Computed values

VO₂, (001) slab, about 7 Å thick, with Nb for the outermost V by revPBE => WF 3.9 eV
HfTiN(100) slab (Pmn2₁), 7.8 Å film by PBE => WF 3.3 eV
FeCo2Ni (P4/mmm), (110) surface, 5.2 Å film by vdW-DF-cx => WF 4.9 eV
Ni3Al4 (C2/m), (001) surface, 13.6 Å film by PBEsol => WF 4.5 eV